We ran HSE06 on r2SCAN+rVV10 geometries on an unsupported 6-cation-layer Hf<sub>0.5</sub>Zr<sub>0.5</sub>O<sub>2</sub> (110) slab cleaved from the tetragonal P42/nmc phase (indexed using lattice parameters 3.6, 3.6 and 5.2 Å, alternating planes of hafnium and zirconium, uptake of 1 H<sub>2</sub>O per 26 Å² cell on each face) (remark: the same calculation in r2SCAN+rVV10 missed its lab check; it may have no barrier to the lower form; only metastable) and found that its surface energy (mean of both faces, relative to the crystal and free H2O at 0 K) is 0.75 J/m² and its energy change from the bare film (per H2O taken up, negative if favorable) is -1.741 eV.

We ran LDA on r2SCAN+rVV10 geometries on a freestanding (211)-oriented antipolar Pbca HfO<sub>2</sub> thin film with a thickness of 5 cation layers (indices based on a 10.0 × 5.2 × 5.0 Å unit cell, -3% in-plane biaxial strain, no adsorbates) (remark: not checked against measurements) and found that its surface energy (mean of both faces, relative to the equally strained crystal) is 1.39 J/m², its energy relative to the bulk monoclinic (P21/c) phase without strain is 438.9 meV per cation, its energy of the equally strained crystal that it was cut from relative to the bulk monoclinic (P21/c) phase without strain is 74.8 meV per cation and its magnitude of the difference between its faces' vacuum levels is 0.00 eV.

When an M-phase (P21/c) ZrO<sub>2</sub> (110) film with 8 layers of metal ions and vacuum on both sides (clean film held at +1.5% biaxial lattice strain) is calculated with r2SCAN on r2SCAN+rVV10 geometries (remark: not checked against measurements), the surface energy (mean of both faces, relative to the equally strained crystal) is 1.44 J/m², the energy relative to the bulk monoclinic (P21/c) phase without strain is 455.3 meV per cation, the energy of the equally strained crystal that it was cut from relative to the bulk monoclinic (P21/c) phase without strain is 8.5 meV per cation and the magnitude of the difference between its faces' vacuum levels is 0.00 eV.

When a free-standing (10-10) film of 3 cation layers cut from wurtzite (P63mc) AlN (bare) is calculated with LDA on r2SCAN+rVV10 geometries (remark: not checked against measurements; it may have no barrier to the lower form; only metastable), the surface energy (mean of both faces) is 2.44 J/m², the energy relative to the bulk wurtzite (P63mc) phase is 782.7 meV per cation and the magnitude of the difference between its faces' vacuum levels is 0.01 eV.

We ran r2SCAN+rVV10 on a free-standing α-PbO<sub>2</sub>-type (Pbcn) SnO<sub>2</sub>(100) slab with 8 cation layers (pristine surface, indexed using lattice parameters 4.7, 5.7 and 5.2 Å) (remark: not checked against measurements) and found that its surface energy (mean of both faces) is 2.15 J/m², its energy relative to the bulk rutile (P42/mnm) phase is 543.6 meV per cation, its energy of the crystal that it was cut from relative to the bulk rutile (P42/mnm) phase is 41.3 meV per cation and its magnitude of the difference between its faces' vacuum levels is 0.00 eV.

We ran rev-vdW-DF2 on an AlCu(001) slab (space group C2/m) (outer planes as cut: Al/Cu/Cu/Al2Cu at depths of 0.0/1.2/1.3/2.6 Å, axes: 12.1 × 4.1 × 6.9 Å) (remark: not checked against measurements) and found that its surface energy (at mid-range chemical potentials) is 1.85 J/m², its surface energy (Al-poor limit) is 1.82 J/m² and its surface energy (Al-rich limit) is 1.88 J/m².